DFT results

We ran DD-RSH-CAM on substitutional La on the Si site in α-Si₃N₄ (space group No. 159) (at the 6c position, 4 × N at ⟨d⟩ = 1.74 Å) (remark: this charge state isn't settled) and found that its nearest-neighbor La-N distance (charge state +3) is 2.33 angstrom, its off-centre displacement of the La atom at charge +3 is 2.26 angstrom, its nearest-neighbor La-N distance (charge state +2) is 2.32 angstrom, its off-centre displacement of the La atom at charge +2 is 2.23 angstrom, its nearest-neighbor La-N distance (charge state 0) is 2.34 angstrom and its off-centre displacement of the La atom at charge 0 is 2.18 angstrom.